DFT results

Calculations on the iridium(0001) surface in P6₃/mmc, no. 194 (4.4 Å thick) with optPBE-vdW (remark: doubtful: it includes the strain energy of another functional's geometry) yield a γ_surf of 2.34 J m⁻². Calculations on Co substituting for Ru in Mg2RuPt9 in P4/mmm (1 in 4) with DFT-r2SCAN (remark: doubtful: the cells may be in different spin or electronic states, so their differences needn't come from the stated change) yield a change in average atomic volume of 0.101 %. Calculations on Ta₂GaC in R3m, no. 160 with SevenNet-0 (machine-learned potential) yield a bulk modulus B0 of 174 GPa. With DFT-PBEsol, we obtain for a Ga_{Si} center (site 2 of 5) in GeSi₅ in P6̄m2, no. 187 (site fraction 1/40) a substitution energy of 0.30 eV. Calculations on MgPtPdAl in F4̄3m, no. 216 with MACE-MPA-0 (machine-learned potential) yield an isotropic shear modulus μ (Hill approximation) of 34.69 GPa, a modulus of elasticity (Hill average) of 95.96 GPa, a second-order elastic constant C11 of 150.7 GPa, a second-order elastic constant C12 of 130.0 GPa, a second-order elastic constant C44 of 73.20 GPa and an isotropic Poisson ratio (VRH) of 0.383. With HSE03, we obtain for an ultrathin sheet of VNi₂Te₃ in P2₁/m, no. 11 (layer count 1) a calculated Eg of 0.00 eV. With DFT-r2SCAN, we obtain for the (001) surface of CrSbS3 in Pnma (18.8 Å film) a largest on-site spin moment of 2.937 μB. Calculations on a neutral V_{O} center (next to 2 La and 2 Lu) in LaY₂Lu₃O₉ in Cm, no. 8 (pure-element reservoirs, 30-atom supercell) with DFT-r2SCAN yield a defect formation energy of 6.93 eV. With vdW-DF-cx, we obtain for the SrMgAu₅(100) surface in I4̄m2, no. 119 (14.3 Å thick) a density of states N(E) averaged over approximately EF ± 0.2 eV of 0.299 states/eV per atom. Calculations on Y substituting for Ti in rutile TiO2 in P42/mnm (1 in 8) with DFT-PBEsol yield a unit-cell edge length a of 4.671 Å, a lattice parameter c of 3.014 Å, a mean dopant-site bond length (CN = 6) of 2.196 Å and a change in average atomic volume of 6.090 %. With BLYP, we obtain for Nb₄VRu in P4/mmm, no. 123 (remark: doubtful: it includes the strain energy of another functional's geometry) an E_form of -0.08 eV atom⁻¹. With r2SCAN+D3(BJ)-ATM, we obtain for a Sn_{In} center (site 8 of 8) in ordered InP₀.₁₂₅As₀.₃₇₅Sb₀.₅ in Pmm2, no. 25 (site fraction 1/16) (remark: doubtful) a substitution energy of 0.96 eV. Calculations on the (010) surface of CuZnGaSe3 in Cm (5.9 Å film) with DFT-HSE06 yield a γ_surf of 0.38 J m⁻². With DFT (LDA), we obtain for a neutral V_{Ga} center (next to 4 N) in InGa₂N₂As in P3m1, no. 156 (48-atom simulation cell) (remark: doubtful) a net magnetic moment of the simulation cell (spin only) of 0.396 μB and a largest on-site spin moment of 0.026 μB. With DFT-r2SCAN, we obtain for the RhPt₂B(100) surface in Pmmn, no. 59 (8.3 Å thick) a mean NN distance of 2.037 Å, a height difference between the highest and lowest nuclei in the film of 6.741 Å and a minimum atomic pair distance r_min of 1.924 Å. Calculations on the rubidium hydrosulfide(010) surface in P2₁/m, no. 11 (15.1 Å thick) with HSE12s (remark: doubtful: it includes the strain energy of another functional's geometry) yield a γ_surf of 0.19 J m⁻².